L-SbOF [Pnma] | r²SCAN | bulk modulus K: 17 GPa
Ni6MnFe2Si3O16 [R3m, #160] | r²SCAN | bulk modulus K: 209 GPa
Mg6CoFe16CrO31N [P1, #1] | r²SCAN | bulk modulus K: 179 GPa
TiNb3Fe4Al16 [P4/mmm, #123] | r²SCAN | bulk modulus K: 131 GPa
LiTi4V3N8 [R-3m, #166] | r²SCAN | bulk modulus K: 250 GPa
CuPN2 [I-42d, #122] | r²SCAN | bulk modulus K: 222 GPa
B4O5S [P1, #1] | r2SCAN+rVV10 | bulk modulus K: 25 GPa
HgTi2Te4 [Fd-3m, #227] | r²SCAN | bulk modulus K: 52 GPa
Ti4As3 [I-43d, #220] | r²SCAN | bulk modulus K: 141 GPa
LaYMn2As2Te2 [Pmm2, #25] | r2SCAN+rVV10 | bulk modulus K: 61 GPa
AgAsO3 [R-3] | r²SCAN | bulk modulus K: 128 GPa
Co3NiSb4 [P-3m1, #164] | r²SCAN | bulk modulus K: 114 GPa